Simulation summary

Calculations on near-interface Si_Zn plus H in an a-HfO2/a-InGaZn4O7 stack (2.3 Å into the amorphous InGaZn4O7 from interface 1) with DFT-r2SCAN (remark: one site in one model; shallow levels aren't counted) yield a stable defect charge from VBM to CBM of amorphous InGaZn4O7 of 3 e.
With TASK, we obtain for V_O–2F complex near the interface of a-Al2O3 on a-InGaZn4O7 (1.9 Å into the amorphous Al2O3 from interface 1) (remark: one site in one model; shallow levels aren't counted) a stable defect charge from VBM to CBM of amorphous InGaZn4O7 of 0.00 e.